DFT results

[PBEsol] rhombohedral Zn4Cd4S5Se3 (R3m, No. 160) (remark: without LO-TO splitting): highest zone-center phonon = 328 cm-1
[PBE0-1/3] orthorhombic Al3GaSb3As (Pmm2, No. 25), -0.75% isotropic strain within the (100) plane: lowest optical phonon at the zone centre (negative if imaginary) = 66.79 cm⁻¹
[PET-OMat-S (machine-learned potential)] trigonal In2Mn3VC2 (P3m1, No. 156): lowest optical phonon at the zone centre (negative if imaginary) = 66.13 cm⁻¹
[r2SCAN] MoPt3Zn2 (P4/mmm): density of states within about 0.4 eV of the Fermi level = 0.424 states/eV per atom
[LDA] 2H-SnS2 (P-3m1): volume = 21.6 Å³/atom
[SCAN] orthorhombic AlIn2ScN4 (Amm2, No. 38): electron effective mass = 0.21 m_e
[LDA] tetragonal BeCa2N2 (I4/mmm, No. 139): calculated smallest direct gap = 1.079 eV
[HSE06] Al2In2PAsSb2 (Cm): calculated band gap = 0.41 eV
[optPBE-vdW] hexagonal Tl2SrP2 (P6_3/mmc, No. 194): formation energy = -0.38 eV/atom
[r2SCAN] tetragonal Bi2CdCaK2 (P-4m2, No. 115): density = 4.920 g/cm³, mean distance to the nearest neighbour = 3.322 Å, lattice constant a = 5.060 Å, lattice constant c = 8.550 Å, mean distance from the Bi site to its 4 nearest neighbours = 3.133 Å
[r2SCAN] Ga5As3Sb2 (I-4m2), on the lattice of In5As3Sb2: mean distance to the nearest neighbour = 2.712 Å, mean distance from the Ga site to its 4 nearest neighbours = 2.724 Å
[LDA] PbHg3ZnTe5 (R3m), on the lattice of CdHg3ZnTe5: calculated smallest direct gap = 0.320 eV
[GAM] rhombohedral AuRb2Br (R-3m, No. 166): formation energy = -1.08 eV/atom
[HSE06] monoclinic Al3InP3As (Pm, No. 6): lowest optical phonon at the zone centre (negative if imaginary) = 66.46 cm⁻¹
[HISS] trigonal In2H2IBr3 (P3m1, No. 156), at the lattice parameters of Sc2H2IBr3: calculated band gap = 0.00 eV
[PET-OMat-S (machine-learned potential)] rhombohedral Ga4InAs2Sb3 (R3m, No. 160), ε_[0001] = +0.75%, uniaxial: lowest optical phonon at the zone centre (negative if imaginary) = 31.99 cm⁻¹